First-principles data

the gas-phase ligand exchange WOF4 + Al(CH3)2Cl → WOClF3 + Al(CH3)2F by collision-limit rate theory on PW6B95-D3(BJ)//ωB97X-D3(BJ) (remark: not checked against measurements; no saddle was found, and the real rate may be far lower; a second search found a slower path, over a saddle) => log10 of an upper limit on the rate constant (cm³ molecule⁻¹ s⁻¹) at 100 °C in the high-pressure limit -9.6, log10 of an upper limit on the rate constant (cm³ molecule⁻¹ s⁻¹) at 200 °C in the high-pressure limit -9.6, log10 of an upper limit on the rate constant (cm³ molecule⁻¹ s⁻¹) at 300 °C in the high-pressure limit -9.5, log10 of an upper limit on the rate constant (cm³ molecule⁻¹ s⁻¹) at 400 °C in the high-pressure limit -9.5
amorphous 1:4:1 indium-gallium-zinc oxide, In atom (bonded to 6 O; 3.90 Å from the defect) at interstitial H (charge -1; as H on metal; nearest metals Ga at 1.6 Å, Zn at 1.8 Å, Ga at 2.8 Å, Ga at 2.9 Å and Ga at 3.0 Å) by r2SCAN (remark: such values missed their lab check, which had only other elements; a learned potential made the glass; usually not the lowest form at this charge) => ¹¹⁵In NQCC (C_Q) 62 MHz, EFG asymmetry parameter η 0.52
clean α-Al2O3(0001), B atom (in BCl2; bonded to 2 Cl, and to O of the surface) of the adsorbed product of the step BCl3 → BCl2* + Cl*, coverage 0.73 per nm² by r2SCAN+rVV10 (remark: the product may have lower forms) => smallest bond length d(B–Cl) 1.75 Å, d_max(B–Cl) 1.82 Å, interatomic distance of the B-O bond (adsorbate to substrate) 1.33 Å, vertical position with respect to the top non-H surface atom prior to adsorption 1.6 Å
amorphous In2O3, O atom (neighbours In at 2.06 Å (which has 5 O), In at 2.08 Å (5 O), In at 2.08 Å (5 O); 2.52 Å from the defect) at an O vacancy (charge +2; the missing O was bonded to 4 In; nearest metals In at 2.4 Å, In at 2.4 Å, In at 2.4 Å, In at 2.5 Å and In at 3.1 Å), 1 eV broadening, energy scale calibrated to ZnO's measured peak by LAK with a full core hole on r2SCAN geometries (remark: not checked against measurements; a learned potential made the glass) => O K-edge XAS peak cross-section (1st of 5 peaks) 0.97 Mb, O K-edge XAS intensity at the top of peak 2 of 5 (as a cross section) 0.52 Mb, O K-edge XAS peak height (absolute cross section, 3rd of 5 peaks) 0.50 Mb, O K-edge absorption cross section at the 4th of 5 peaks 0.54 Mb, O K-edge absorption cross section at the 5th of 5 peaks 0.50 Mb
4H-carborundum, oxygen–hydrogen defect pair (O_i–H_i), net spin 1 μB at charge 0 and 0 μB at charge -1, in a metastable form at charge 0 by DD-r2SCAN + one-dimensional multiphonon theory with HSE06 coupling (remark: one charge is never the lowest (negative U); other routes probably dominate; such values missed their lab check badly, and real capture can be far faster) => σn (direct multiphonon, 300 K, q = 0) 4.2e-22 cm²
boron nitride [P6_3/mmc, no. 194], layered hexagonal structure, in tension along [2-1-10], other stresses relaxed by r2SCAN+rVV10 (remark: past the first instability in r2SCAN+rVV10) => strain energy at 25% tensile strain 946.0 meV per atom, strain energy at 27.5% tensile strain 1087.6 meV per atom, strain energy at 30% tensile strain 1229.3 meV per atom, strain energy at 32.5% tensile strain 1370.0 meV per atom, strain energy at 35% tensile strain 1508.8 meV per atom, strain energy at 37.5% tensile strain 1644.3 meV per atom
ScAl [Pm-3m, no. 221], substitutional yttrium impurity at the scandium site (Y_Sc) by PBEsol on r2SCAN geometries (remark: not checked against measurements) => Y impurity formation energy, referenced to bulk Y and bulk Sc 0.23 eV
La/Cl co-doped ZrO2 (antipolar o-phase, Pbca, 6.25% La on cation sites, 3.12% Cl on anion sites), stress-free, one quasi-random Zr30La2O62Cl2 cell by r2SCAN+rVV10 (remark: not checked against measurements) => shortest pseudocubic lattice parameter 5.096 Å, second-longest pseudocubic lattice parameter 5.151 Å, max(apc, bpc, cpc) 5.326 Å
(100) HfF4 with one additional HfF4 unit, reaction Hf* + 4 F* + 4 CH3OH(g) → Hf(OCH3)4(g) + 4 HF(g) at the added Hf atom (originally bonded to 6 F), 1.52 nm² cell by r2SCAN+rVV10 (remark: this method missed its lab check on which materials etch) => overall ΔE per removed atom 4.00 eV
surface step N2H4* + F* → NH2NH* + HF* on an Rh(111) slab carrying 9.9 preadsorbed F atoms per nm², 1.01 nm² cell by r2SCAN+rVV10//rev-vdW-DF2 (remark: the same calculation in rev-vdW-DF2 missed its lab check on clean surfaces' barriers; the slab's lower magnetic state isn't used) => activation barrier from reactants adsorbed at infinite separation 0.70 eV
P21/c HfO2 with 6.25% of the cations replaced by Y and 6.25% by Ta, clamped to the polar phase's (001) plane at +2% biaxial strain, in its own lowest orientation, one quasi-random Hf28Y2Ta2O64 cell by HSE06 on r2SCAN+rVV10 geometries (remark: not checked against measurements) => HOMO energy relative to the polar Pca2_1 film, anion-aligned 0.08 eV, conduction band minimum relative to that of the polar Pca21 film (aligned at the anions) -0.10 eV
reaction Sc(Me-amd)3* → Sc(CH3NC(CH3)NCH2)(Me-amd)2* + H* on Al/Sc-terminated Al3Sc(111) precovered with 10.3 Sc per nm², 2.03 nm² cell, Me-amd: N,N'-dimethylacetamidinate by harmonic transition-state theory on RPBE//rev-vdW-DF2 (remark: the barrier may be too high, as the path starts above the reactants' lowest state; the surface itself rearranges; may be too fast, as any rise to the separated fragments isn't counted) => log10 of the reactive sticking coefficient at 300 °C 0.0